Sc6AsS5 (C2/m) was studied in DFT (LDA), where its calculated band gap equals 0.00 eV.